First-principles data

Within r²SCAN+rVV10, atomic O adsorbed on bare diamond(100), with symmetric dimers (2×1) (areal density of adsorbates: 0.99 nm⁻²) is found to have a surface distortion energy of 0.09 eV.
SiH3Cl* → SiH2Cl* + H* on Cl-precovered, Si-terminated Mo3Si(110) (8.9 Cl/nm²) (surface cell area 1.35 nm²) was studied in rev-vdW-DF2 (remark: this method missed its lab check on clean surfaces' barriers; the saddle has no imaginary mode on a rigid slab; the layer rearranges into a higher form than its reference, and a lower one may exist; DFT didn't follow the whole path; it binds differently on the clean surface), where its coverage-induced shift of the transition-state energy from its clean-surface value, both relative to the gas phase equals 2.27 eV.
The band of the O-H stretch of hydrogen-bonded OH bonded to Si (one mode per cell) at the reacting site before the step O-HfCl3* + glycol → O-HfCl2(OCH2CH2OH)* + HCl (earlier: HfCl4 binds at O-H and loses Cl as HCl) on α-cristobalite SiO2(101) with 4.9 single silanols per nm² (1.6 nm² cell) was studied in PBEsol (remark: not checked against measurements), where its I_IR per cell (E ⊥ surface) equals 130 km/mol.
The reaction Al(OH)* + F* + H2O(g) → Al(OH)2* + HF(g) at a top Al atom (originally bonded to 5 F) on α-AlF3(01-12) at its fivefold site (1.92 nm² cell) was studied in RPBE//r²SCAN+rVV10 (remark: not checked against measurements), where its reaction energy of the ligand's uptake equals 0.32 eV.